First-principles data

Formula & Symmetry & Case & Theory & Remark & Result \\
\hline
α-cristobalite SiO2(101) with 4.9 single silanols per nm² & - & reaction O-AlMe2* + OH → O-AlMe(CH2)* + H2O (hydrogen abstraction by a radical; following O-H* + AlMe3 → O-AlMe2* + CH4; the grafted Al is bonded to one O and one OH of the surface), 1.63 nm² cell & RPBE//r2SCAN+rVV10 & not checked against measurements; no saddle was found & maximum rise in energy from any state to a later one on the full reaction and desorption profile 0.01 eV \\
protonolysis reaction SiHCl₃(g) + CH₃OH(g) → SiHCl₂OCH₃(g) + HCl(g) & - & - & CCSD(T)//ωB97X-D3(BJ) & - & ΔH_rxn at 298 K -29.8 kJ mol⁻¹ \\
4H-SiC & P63mc & interstitial H next to interstitial O, 4H polytype, charge +1, Cs symmetry, local vibrational mode: the 2nd highest of 7, a bend or wag of H across its bond to C & PBEsol at r2SCAN's lattice & - & harmonic wavenumber 1455 cm-1 \\
initially bare Si0.5Ge0.5(100), with buckled dimers (p(2×2)), after adsorbing 3.3 F per nm² & - & reaction 1/2 F2(g) → F(surface), 1.23 nm² supercell & rev-vdW-DF2//r2SCAN+rVV10 & r2SCAN+rVV10 missed its lab check on metals; one random arrangement of the alloy & average reaction energy from zero to this coverage -4.39 eV; ΔEr averaged over the coverage interval starting at 1.6 nm⁻² and ending at this coverage -4.45 eV \\
single ruthenium adatom on W(110) whose surface layer is a quarter Pb & - & - & r2SCAN+rVV10 & not checked against measurements; the adatom is metastable, as it's lower once it enters or rearranges the surface; the added element's arrangement is assumed & lowest-barrier direction's hop activation energy 1.552 eV; adatom–surface atom exchange barrier, Eex 1.232 eV \\
the reaction COOH* → CO* + OH* on Ru(10-11) & - & - & harmonic transition-state theory on rev-vdW-DF2 & this method missed its lab check on barriers & log10 of the forward rate constant in s⁻¹ at 200 °C 8.4; log10 of the forward rate constant in s⁻¹ at 300 °C 9.4; log10 of the forward rate constant in s⁻¹ at 400 °C 10.2; base-10 logarithm of the per-site reverse rate constant in s⁻¹ at 300 °C and unit coverages -0.7 \\
gaseous InMe(AsH3)⁺ & - & doublet, cation of: (arsine)(methyl)indium & ωB97X-D3(BJ) & - & r(In-C) 2.187 Å; r(In-As) 2.832 Å; As–In–C angle 108 degrees \\
isolated neutral As–Se diatomic system & - & lowest state found, head-on (180° c.m. scattering), c.m. energies & scalar-relativistic LDA & not checked against measurements & distance of closest approach at 1 eV 1.658 Å; distance of closest approach at 3 eV 1.607 Å; distance of closest approach at 10 eV 1.484 Å; distance of closest approach at 30 eV 1.300 Å; distance of closest approach at 100 eV 1.043 Å; distance of closest approach at 300 eV 0.813 Å \\